Calculations on Cd4ZnO5 in I4/m with MACE-MPA-0 (machine-learned potential) yield an energy of formation of -1.19 eV per atom.

Calculations on SnSi₄C₅ in R3m, no. 160 with PET-OMAD-S+D3(BJ) (machine-learned potential) yield an energy of formation of 0.00 eV per atom.